Simulation summary

wurtzite CdTe (P63mc)
functional: LDA
elastic Debye temperature: 166.2 K
lab value: CdTe (cubic, F-43m): Debye temperature = 162 K (300 K)

ordered Ga0.5Al0.5N (No. 6), +2.4% equibiaxial strain in (010)
functional: PBEsol
mean electron mass: 0.23 electron masses

scandium silver bromide (ScAgBr4) (No. 10)
functional: LDA
volume: 26.2 Å³ per atom

ilmenite TiFeO3 (No. 148), [1-100]–[0001] shear strain: +6.75%
functional: PBEsol
net moment: 0.80 μB per atom

intermetallic TaIrCoAl (No. 99)
functional: SevenNet-0 (machine-learned potential)
remark: without LO-TO splitting
top optical phonon: 309 cm⁻¹

ordered Mg0.25Cd0.75SnO2 (No. 156)
functional: HSE06@PBE
calculated smallest direct gap: 1.516 eV

Li2NiZrO4 (C2/m)
functional: PBE+U
largest spin moment on one atom: 1.781 μB

indium gallium arsenide (In2GaAs3) (No. 156), +1.5% equibiaxial strain in (0001)
functional: r2SCAN+D4
volume: 26.9 Å³ per atom

lanthanum monogermanide (LaGe) (No. 62)
functional: r²SCAN
energy of formation: -0.94 eV per atom

β-tin Ge (I41/amd)
functional: LAK
density of states within about 0.2 eV of the Fermi level: 0.373 states/eV per atom
mean Fermi velocity: 14.08 10⁵ m/s

niobium germanide (Nb2Ge) (No. 164)
functional: PET-OMat-S (machine-learned potential)
volume: 18.5 Å³ per atom

ordered W0.5Mo0.5N (No. 51), +3% strain applied along the [010] axis
functional: r2SCAN+rVV10
density of states within about 0.2 eV of the Fermi level: 0.396 states/eV per atom